First-principles data

| Crystal | Symmetry | Functional | Elastic stiffness coefficient c44 [GPa] | Poisson's ratio (Hill) | Polycrystalline longitudinal sound velocity [km/s] | Polycrystalline shear wave velocity [km/s] | θ_D from elastic constants [K] |
|---|---|---|---|---|---|---|---|
| CdHgSSe | P3m1, #156 | DFT-PBEsol | 12.32 | 0.377 | 3.387 | 1.505 | 168.8 |